Task: estimate the r2SCAN meta-GGA result for In on Si's site next to interstitial Li in diamond cubic Si (Fd-3m) (in its lowest form at each charge).
Answer: lowest principal value of the elastic dipole (positive if it expands the crystal) (charge 0) 9.4 eV, middle principal value of the elastic dipole (positive if it expands the crystal) (charge 0) 9.4 eV and highest principal value of the elastic dipole (positive if it expands the crystal) (charge 0) 11.8 eV

Task: estimate the DD-r2SCAN result for mercury incorporated on the aluminum sublattice in alpha-Al2O3 (lowest-energy configuration for each charge state) (remark: not checked against measurements).
Answer: lowest principal value of the elastic dipole (positive if it expands the crystal) (charge -1, Fermi level at the valence band top) 12.6 eV, middle principal value of the elastic dipole (positive if it expands the crystal) (charge -1, Fermi level at the valence band top) 30.6 eV and highest principal value of the elastic dipole (positive if it expands the crystal) (charge -1, Fermi level at the valence band top) 30.6 eV